DFT results

1. Si, substitutional arsenic dopant paired with nitrogen in an interstitial position, charge +1, spin 1/2, about C1 symmetry, nucleus: Si with 4 Si at 2.37 to 2.46 Å, 3.3 Å from the atom with the most spin: r²SCAN on HSE06 geometries (remark: this charge is never the stable one; the isotropic part lacks core polarization) isotropic ²⁹Si hyperfine coupling a -103 MHz, axial ²⁹Si hyperfine coupling b (A∥ = a + 2b) -4.43 MHz